DFT results

PBEsol on r2SCAN geometries predicts that a single interstitial Ru atom in a-W64B20N16 (relaxed from the largest voids, mean over sites) (remark: the same calculation in r2SCAN missed its lab check; a learned potential made the glass; single hops understate the barrier to diffusion) has a lowest single-hop migration barrier of 2.03 eV and a formation energy of the saddle-point configuration of the lowest-barrier hop, with μ_Ru = E(bulk Ru) of 2.53 eV.

transition-state theory on ωB97M-V//r2SCAN+rVV10 predicts that MoO2Cl2 adsorbed on a full inhibitor layer of methanesulfonic acid (bound by MeSO3H + OH* → CH3SO3* + H2O; 3.6 per nm²), less one molecule per cell, on a-Al2O3 (7.2 OH/nm²) (1.11 nm² cell, gas at 10 Pa) (remark: not checked against measurements; one patch of a glass that a learned potential made; the slab has a lower form; with estimated vibrations) has a common logarithm of the fraction of sites occupied by the intact molecule at equilibrium at 400 °C, disregarding reactions of -4.3.

r2SCAN+rVV10 gives the removal of one surface atom as RuCl4(g) on initially unpassivated RuAl(110) with chlorine adsorbed to an areal density of 16.0 atoms/nm² (1.00 nm² cell) (remark: not checked against measurements; a rebuilt layer, which a real surface needn't reach; an upper bound; its electronic state is in doubt; r2SCAN+rVV10's magnetism here may be an artefact) a lowest-energy removal cost among the sites examined, any ligands taken off the surface of 5.03 eV.

r2SCAN+rVV10//rev-vdW-DF2 gives the reaction Ir(C2H4)2(acac)* → Ir(C2H4)(acac)* + C2H4* on Ir(111) (acac: acetylacetonate) (remark: the same calculation in rev-vdW-DF2 missed its lab check; it probably has a faster way to split; DFT didn't follow the whole path) an activation energy from the adsorbed reactant of 0.39 eV and a transition-state energy relative to the gas-phase reactant of -2.67 eV.

r2SCAN+rVV10 gives the reaction BuSH → C4H9S* + H* (by C-H scission; BuSH = butanethiol) on bare Rh(111) (0.99 nm² cell) (remark: r2SCAN+rVV10's magnetism here may be an artefact) a d_TS(C–H) of the bond cleaved in the reaction of 1.55 Å and a lower bound on the magnitude of the imaginary vibrational frequency at the transition state of 900 cm^-1.

PBEsol + Boltzmann transport with a constant mean free path gives CaAl2Ge2 (space group P-3m1) (r2SCAN structure) (remark: the same calculation in r2SCAN missed its lab check; the mean Hall coefficient's sign depends on the scattering that is assumed; so anisotropic that a polycrystal's value can lie far from the mean) an ordinary Hall effect (OHE) coefficient in a weak a-axis magnetic field at 295 K (negative for electrons) of 8.61 ×10⁻¹⁰ m³/C, a low-field ordinary R_H (295 K, H ∥ c) of -18.8 ×10⁻¹⁰ m³/C and a direction-averaged initial slope dρ_H/dB of the ordinary Hall resistivity at 295 K (negative if electron-like) of -0.512 ×10⁻¹⁰ m³/C.

LAK on r2SCAN geometries predicts that an O atom (bonded to 4 In; 2.66 Å from the defect) at interstitial H (charge -1; as H on metal; nearest metals In at 1.9 Å, In at 2.0 Å, In at 2.9 Å, In at 3.0 Å and In at 3.2 Å) in non-crystalline In2O3 (remark: such values missed their lab check; a learned potential made the glass; usually not the lowest form at this charge; the sign means little, as η is near 1) has an oxygen-17 quadrupolar coupling C_Q of 1.76 MHz.

r2SCAN+rVV10 gives B_S in free-standing monolayer 2H-WS2 (remark: a lower bound, as the guest's own compounds aren't counted; not checked against measurements) a formation energy E_f of the neutral defect in the W-rich limit, relative to alpha-B of 2.94 eV and a formation energy E_f of the neutral defect in the S-rich limit, relative to alpha-B of 4.22 eV.

HSE06 on r2SCAN geometries (VASP) gives Pd occupying an interstitial site at a (111) extrinsic fault in Ge (space group Fd-3m) (charge 0, relative to its lowest site in the bulk) (remark: not checked against measurements) an E_site at d = 1.8 Å from the fault center (next to 6 Ge) of -0.086 eV and an E_site at d = 4.7 Å from the fault center (next to 6 Ge) of -0.087 eV.

scalar-relativistic MP2 gives an isolated neutral V–Ba atom pair (lowest electronic state found, classical scattering by the repulsive part of the potential, by centre-of-mass energy) (remark: not checked against measurements; less sure, as one determinant describes the pair poorly) a diffusion cross section at 100 eV of 4.57 Å², a diffusion cross section at 300 eV of 2.84 Å², a diffusion cross section at 1000 eV of 1.49 Å² and a diffusion cross section at 3000 eV of 0.776 Å².

ωB97X-D3(BJ) gives gaseous B2H6 (name: diborane) a zero-point energy of 1.725 eV, a lowest vibrational frequency in the harmonic approximation of 354 cm^-1 and a max. harmonic vib. freq. of 2725 cm^-1.

transition-state theory on rev-vdW-DF2//r2SCAN+rVV10 gives the reaction O-[C3H9Si]* + MoO2Cl2 → O-MoOCl2(O[C3H9Si])* at a full inhibitor layer of (dimethylamino)trimethylsilane (bound by SiMe3(NMe2) + H* → SiC3H9* + C2H7N; 2.5 per nm²) on amorphous HfO2 with 6.7 OH per nm² (1.19 nm² cell, gas at 10 Pa) (remark: not checked against measurements; an unconfirmed saddle; one patch of a glass that a learned potential made; with estimated vibrations) a log10 of the surface reaction rate constant relative to the adsorbed state, k in s⁻¹, T = 400 °C of 2.7.

ωB97M-V//ωB97X-D3(BJ) predicts that the gas-phase dissociation Al(vinyl)Cl2⁻ → AlCl2 + C2H3⁻ (remark: not checked against measurements) has a dissociation energy D_0 of 4.06 eV.

transition-state theory on rev-vdW-DF2//r2SCAN+rVV10 gives the reaction HfCp(NMe2)3 → Hf(C5H5)(NMe2)2* + NMe2* (HfCp(NMe2)3 = (cyclopentadienyl)tris(dimethylamido)hafnium) at a full inhibitor layer of methanesulfonic acid (bound by MeSO3H → CH3SO3* + ½ H2; 6.1 per nm²) on bare W(110) slab (1.48 nm² cell, gas at 10 Pa) (remark: not checked against measurements; a surface atom is drawn up, over an unknown barrier; from a constrained structure, not a true saddle; its electronic state is in doubt; the final products' energy is unknown; with estimated vibrations) a log10 of the site-normalised net rate (s⁻¹) at 150 °C, parallel reactions not considered of -96.1, a log10 of the site-normalised net rate (s⁻¹) at 250 °C, parallel reactions not considered of -79.1 and a log10 of the site-normalised net rate (s⁻¹) at 350 °C, parallel reactions not considered of -67.5.

rev-vdW-DF2 predicts that Mo(110) with adsorbed CCHCHCC has a net Bader charge of the adsorbate of -2.11 e, a Δφ on adsorption at 1.12 nm² per adsorbate of -0.27 eV and a wavenumber of the stiffest harmonic adsorbate mode of 3046 cm^-1.

r2SCAN on HSE06 geometries predicts that Si on the Ga site next to a Ga vacancy in β-Ga2O3 (space group C2/m) (charge -1, spin 1/2, on the Ga site with 4 O at a mean 1.84 Å and the Ga site with 4 O at a mean 1.84 Å, about Cs symmetry, nucleus: Ga with 4 O at 1.83 to 1.87 Å, 4.14 Å from the atom with the most spin, mean of 2 alike) (remark: this charge is never the stable one; the sign means little, as η is near 1) has a ⁶⁹Ga quadrupolar coupling constant C_Q of 15.8 MHz.

vdW-DF2 gives Hf(OtBu)4 adsorbed on Ru(0001), with a full layer of H in fcc hollows (coverage 0.63 per nm², intact) (remark: not checked against measurements) an adsorption energy, defined as E(adsorbate/surface) − E(surface) − E(free adsorbate) of -0.86 eV.

rev-vdW-DF2//r2SCAN+rVV10 predicts that the reaction N-H* + WCl5 → N-WCl4* + HCl on amorphous Si3N4 with 4.3 NH2 and 4.3 NH per 100 Å² of surface (1.16 nm² cell) (remark: r2SCAN+rVV10 missed its lab check on barriers; includes a surface proton's move; its edge-sharing tetrahedra may be unusually reactive; one patch of a glass that a learned potential made; other bonds change too; the slab has a lower form) has a transition-state energy relative to the adsorbed state of 0.77 eV.

r²SCAN gives a vacancy of Si in 4H-SiC (space group P63mc) (on the hexagonal site of Si, net spin 2 μB at charge 0 and 3 μB at charge -1, in a metastable form at charge 0) (remark: may be a broken-symmetry spin state; such values missed their lab check) a Franck–Condon energy E_FC in final charge state 0, from the ground-state geometry of initial charge state -1 of 0.22 eV, a Huang-Rhys parameter for charge state 0, from the relaxed geometry of charge state -1 of 3.1, an effective vibrational energy ħΩ of the charge 0 state along the 0/-1 configuration coordinate of 54 meV, a Franck–Condon energy E_FC in final charge state -1, from the ground-state geometry of initial charge state 0 of 0.22 eV, a Huang-Rhys parameter for charge state -1, from the relaxed geometry of charge state 0 of 3.1 and an effective vibrational energy ħΩ of the charge -1 state along the 0/-1 configuration coordinate of 55 meV.

LC-ωPBE-D3(BJ)/SMD//B3LYP-D4 gives the aqueous oxidation of the Ge-H bond of GeH(GeH3)2-H (a cluster model of germanium) by H2O2 with NH3 (3 further explicit waters, etchant at 1 mol/L, its parts already together, one-step oxidation) (remark: this method missed its lab check) a reactant-complex free energy at 25 °C, referenced to the free reactants of 21.3 kJ/mol, a Gibbs energy of the transition state relative to the separated reactants (Ge-O forms, H-O forms, Ge-H breaks, O-O breaks and H transfer, 25 °C) of 174.7 kJ/mol and a Gibbs free energy of the product complex relative to the separated reactants at 25 °C of -335.6 kJ/mol.

RPBE//rev-vdW-DF2 gives an Al3Zr(103) slab (space group I4/mmm) (outer planes as cut: Zr/Al/Zr/Al at depths of 0.0/0.5/0.9/1.3 Å, axes: 4.0 × 4.0 × 17.3 Å) (remark: not checked against measurements) a work function Φ of 3.24 eV. In experiments on Al3Zr (phase not stated), the work function is 3.31 eV (1400 K, approximate).

a collision-limit estimate on r2SCAN-D4//PBE0-D3(BJ) predicts that the gas-phase reaction Al(iBu)Cl2 → AlCl2 + iBu (remark: not checked against measurements) has an upper limit of log10 k∞ (k∞ in s⁻¹) at 200 °C of -14.2, an upper limit of log10 k∞ (k∞ in s⁻¹) at 300 °C of -8.3 and an upper limit of log10 k∞ (k∞ in s⁻¹) at 400 °C of -4.1.

r²SCAN gives heavily Be-doped GaN (P6₃mc) at a doping level of 6.1×10²⁰ cm⁻³ (1.39% of Ga replaced) (periodic array of neutral dopants, at the undoped r2SCAN lattice, no spin-orbit coupling) (remark: the same calculation in HSE06 missed its lab check) a calculated energy gap change of the dopant-free host with an equal number of holes in a homogeneous neutralizing background of 0.015 eV, an optical bandgap increase of the undoped host with as many holes in a homogeneous neutralizing background of 0.186 eV, a hole optical mass in the jellium-doped pure host at equal carrier density of 1.48 mₑ and an unscreened plasma frequency ħω_p (undoped host, same hole density, compensating jellium) of 0.754 eV.

r2SCAN+rVV10 predicts that atomic H adsorbed on Si(100)-(2×1), with one NH2 and one H on each dimer, and every NH2 on the same side of the row (coverage 0.85 per nm²) (remark: not checked against measurements; a self-trapped state could be lower; the gap nearly closes, so it's sensitive to the cell and method) has an adsorption energy, defined as E(adsorbate/surface) − E(surface) − E(free adsorbate) of -1.48 eV and an adsorption energy referenced to half a gas-phase H2 molecule of 0.86 eV.